First-principles data

gallium arsenide GaAs, vacancy–B complex (V_As–B_Ga), charge-state-specific ground-state geometry by r2SCAN (remark: one charge would lose its carrier to a band) → (3+/+) thermodynamic transition level above the valence band edge -0.13 eV, pressure coefficient of the energy separation from the VBM up to the (+3/+1) level -98 meV/GPa, pressure coefficient of EC − ε(+3/+1) 209 meV/GPa
cubic Dy2O3, substitutional S impurity at the O site by HSE06 (remark: the host's gap may be too narrow; 4f levels left out) → (4+/2+) thermodynamic transition level above the valence band edge 0.98 eV, (4+/2+) thermodynamic transition level below the conduction band edge 4.49 eV, (2+/0) thermodynamic transition level above the valence band edge 1.70 eV, (2+/0) thermodynamic transition level below the conduction band edge 3.77 eV, (0/−) thermodynamic transition level above the valence band edge 5.18 eV, (0/−) thermodynamic transition level below the conduction band edge 0.29 eV
single Ni adatom on a freestanding 1T-HfSe2 monolayer by r2SCAN+rVV10 (remark: depends on the cell's size; the same atoms are lower as another defect; such values missed their lab check) → (2+/+) thermodynamic transition level above the valence band edge -0.34 eV, (2+/+) thermodynamic transition level below the conduction band edge 1.29 eV, (+2/+1) charge transition level relative to the vacuum level -6.24 eV
zinc-blende InP in F-43m, Au on In's site, net spin 2 μB at charge 0 and 1 μB at charge -1 by HSE06 (remark: the spin is unsure) → (0/−) thermodynamic transition level above the valence band edge 0.47 eV, (0/−) thermodynamic transition level below the conduction band edge 0.88 eV
ordered Hf0.5Zr0.5O2 in P-1, substitutional Na impurity at the Zr site, alloy with an ordered atomic arrangement by r2SCAN with HSE06 band edges + a polaron self-interaction correction (remark: a charge may not be stable; the host's gap may be too narrow; the carriers probably lie mostly on the host's atoms) → (−/2−) thermodynamic transition level above the valence band edge 1.42 eV, (−/2−) thermodynamic transition level below the conduction band edge 3.96 eV
monoclinic HfO2 in P21/c, interstitial B, net spin 1 μB at charge +2 and 0 μB at charge +1, in a metastable form at charge +2 by r2SCAN (remark: one charge is never the lowest (negative U); this method missed its lab check) → (2+/+) thermodynamic transition level above the valence band edge 2.33 eV, (2+/+) thermodynamic transition level below the conduction band edge 2.26 eV
O-site N in amorphous In-Zn mixed oxide ([In]:[Zn] = 1:5), 4-fold O site, pre-defect Zn–O distances 1.95/1.96/1.96/2.01 Å by r2SCAN (remark: a learned potential made the glass; not checked against measurements, and a related check on crystals missed; one site in one model) → (+/−) thermodynamic transition level above the valence band edge 0.44 eV
vacancy of S beside a vacancy of S across the layer in free-standing monolayer GeS (puckered) by HSE06 (remark: such values missed their lab check) → (+/0) thermodynamic transition level above the valence band edge 0.45 eV, (+/0) thermodynamic transition level below the conduction band edge 2.01 eV, (+1/0) charge transition level relative to the vacuum level -5.14 eV, (0/−) thermodynamic transition level above the valence band edge 1.86 eV, (0/−) thermodynamic transition level below the conduction band edge 0.59 eV, (0/-1) charge transition level relative to the vacuum level -3.73 eV
α-quartz SiO2 in P3221, vacancy–Hf complex (V_O–Hf_Si), overall spin moment 0 μB when the defect charge is +2, 1 μB when it is +1, metastable arrangement when it is +2 by HISS (remark: one charge is never the lowest (negative U); this method missed its lab check) → (2+/+) thermodynamic transition level above the valence band edge 3.95 eV, (2+/+) thermodynamic transition level below the conduction band edge 5.02 eV
cobalt interstitial embedded in the layer of an unsupported 1T-SnS2 monolayer by dielectric-dependent range-separated hybrid r2SCAN (remark: the same atoms are lower as another defect; such values missed their lab check) → (0/−) thermodynamic transition level above the valence band edge 3.29 eV, (0/−) thermodynamic transition level below the conduction band edge 0.29 eV, (0/-1) charge transition level relative to the vacuum level -4.73 eV
single N-for-S substitution in a freestanding 2H-MoS2 monolayer strained in plane to εxx = εyy = +4% by r2SCAN+rVV10 with spin–orbit coupling (remark: such values missed their lab check) → (+/0) thermodynamic transition level above the valence band edge -0.16 eV, (+/0) thermodynamic transition level below the conduction band edge 1.03 eV, (+1/0) charge transition level relative to the vacuum level -6.05 eV, (0/−) thermodynamic transition level above the valence band edge 0.67 eV, (0/−) thermodynamic transition level below the conduction band edge 0.20 eV, (0/-1) charge transition level relative to the vacuum level -5.23 eV
Cs adatom on a freestanding 2H-WS2 monolayer by HSE06 (remark: a shallow level, mostly set by the cell's size; depends on the cell's size; such values missed their lab check) → (+/0) thermodynamic transition level above the valence band edge 1.92 eV, (+/0) thermodynamic transition level below the conduction band edge 0.44 eV, (+1/0) charge transition level relative to the vacuum level -4.19 eV
Au adsorbed on free-standing single-layer SnO by dielectric-dependent range-separated hybrid r2SCAN (remark: such values missed their lab check) → (+/0) thermodynamic transition level above the valence band edge 2.49 eV, (+/0) thermodynamic transition level below the conduction band edge 3.13 eV, (+1/0) charge transition level relative to the vacuum level -4.57 eV, (0/−) thermodynamic transition level above the valence band edge 2.76 eV, (0/−) thermodynamic transition level below the conduction band edge 2.86 eV, (0/-1) charge transition level relative to the vacuum level -4.29 eV
indium arsenide InAs, substitutional Ge impurity at the As site by r2SCAN+rVV10 with HSE06 band edges (remark: spin-orbit coupling matters here, and is left out; may be too deep; only probably shallow; this method missed its lab check) → (0/−) thermodynamic transition level above the valence band edge 0.12 eV, (0/−) thermodynamic transition level below the conduction band edge 0.31 eV [experiment: InAs (F-43m): defect level above the valence band 0.014 eV (for Ge, acceptor), defect level above the valence band 14 meV, or 0.014 eV (for Ge, acceptor, As site)]
α-Al2O3 in R-3c, Fe on Al's site, net spin 5 μB at charge 0 and 4 μB at charge -1 by r2SCAN (remark: this method missed its lab check) → (0/−) thermodynamic transition level above the valence band edge 3.72 eV, (0/−) thermodynamic transition level below the conduction band edge 3.43 eV
beta-Si3N4 in P63/m, P on N's site, on the N site with 3 Si neighbours at a mean 1.74 Å, net spin 0 μB at charge 0 and 1 μB at charge -1 by HISS (remark: one charge is never the lowest (negative U); this method missed its lab check) → (0/−) thermodynamic transition level above the valence band edge 5.90 eV, (0/−) thermodynamic transition level below the conduction band edge 0.72 eV